Calculated properties

PdIrMg4La2 [Amm2] | r2SCAN | unscreened Drude plasma energy: 3.06 eV | minimum principal-axis bare plasma energy ħω_p,min: 2.17 eV | lowest volume plasmon energy Ep: 11.60 eV | −Re(ε)/Im(ε) at a wavelength of 633 nm: 0.18 | opaque-surface solar absorptance α_sol: 41 % | visible light transmittance of a 10 nm film: 26 %
Ag4Hf [I4/m] | r2SCAN | unscreened Drude plasma energy: 3.56 eV | minimum principal-axis bare plasma energy ħω_p,min: 3.26 eV | lowest volume plasmon energy Ep: 9.97 eV | −Re(ε)/Im(ε) at a wavelength of 633 nm: 0.27 | opaque-surface solar absorptance α_sol: 42 % | visible light transmittance of a 10 nm film: 24 %
ZnIr [C2/m] | r2SCAN | unscreened Drude plasma energy: 4.78 eV | minimum principal-axis bare plasma energy ħω_p,min: 3.23 eV | lowest volume plasmon energy Ep: 14.51 eV | opaque-surface solar absorptance α_sol: 41 % | visible light transmittance of a 10 nm film: 16 % | hyperbolic spectral bandwidth Δ(ħω): 0.00 eV
ZnPt5Ni4 [P4/mmm] | r2SCAN | unscreened Drude plasma energy: 6.19 eV | minimum principal-axis bare plasma energy ħω_p,min: 5.16 eV | −Re(ε)/Im(ε) at a wavelength of 633 nm: 0.53 | opaque-surface solar absorptance α_sol: 29 % | visible light transmittance of a 10 nm film: 20 % | hyperbolic spectral bandwidth Δ(ħω): 0.00 eV
InFe2Ti3 [P4/mmm] | r2SCAN | unscreened Drude plasma energy: 3.83 eV | minimum principal-axis bare plasma energy ħω_p,min: 3.09 eV | lowest volume plasmon energy Ep: 14.26 eV | opaque-surface solar absorptance α_sol: 45 % | visible light transmittance of a 10 nm film: 22 % | hyperbolic spectral bandwidth Δ(ħω): 0.00 eV
HfScCa2Sb4 [P2/m] | r2SCAN+rVV10 | unscreened Drude plasma energy: 2.96 eV | minimum principal-axis bare plasma energy ħω_p,min: 2.23 eV | lowest volume plasmon energy Ep: 14.84 eV | opaque-surface solar absorptance α_sol: 58 % | visible light transmittance of a 10 nm film: 47 % | hyperbolic spectral bandwidth Δ(ħω): 0.00 eV
Bi4Zn2Sr3 [C2/m] | r2SCAN+rVV10 | unscreened Drude plasma energy: 2.07 eV | minimum principal-axis bare plasma energy ħω_p,min: 0.96 eV | lowest volume plasmon energy Ep: 11.53 eV | opaque-surface solar absorptance α_sol: 60 % | visible light transmittance of a 10 nm film: 26 % | hyperbolic spectral bandwidth Δ(ħω): 0.29 eV
Sn3AsTeSe [P21/m] | r2SCAN+rVV10 | unscreened Drude plasma energy: 3.09 eV | minimum principal-axis bare plasma energy ħω_p,min: 2.20 eV | lowest volume plasmon energy Ep: 15.39 eV | opaque-surface solar absorptance α_sol: 44 % | visible light transmittance of a 10 nm film: 11 % | hyperbolic spectral bandwidth Δ(ħω): 0.00 eV